DFT results

Q: What does DFT (r2SCAN) give for tungsten at the zinc position in Zn4SeS3 in P-43m (chemically ordered alloy) (remark: this charge state isn't settled)?
A: The nearest-neighbour W–S distance, charge state +1 is 2.37 Å, the W dopant offset from the lattice site at q = +1 is 0.19 Å, the nearest-neighbour W–S distance, charge state -1 is 2.38 Å and the W dopant offset from the lattice site at q = -1 is 0.50 Å.